1. reaction Al(CH3)2Cl* → Al(CH3)2* + Cl* on Al-terminated θ-CuAl2(001) precovered with 1.1 iPr-amd per nm², 1.83 nm² cell, iPr-amd: N,N'-diisopropylacetamidinate: rev-vdW-DF2 Al-Cl bond length in the transition state (breaking bond) 3.10 Å, rigid-slab imaginary frequency at the first-order saddle point, given as a positive number 67 cm^-1, q_ads(TS), net Bader charge -0.76 e, ΔE_ZPE‡ for the forward reaction -0.02 eV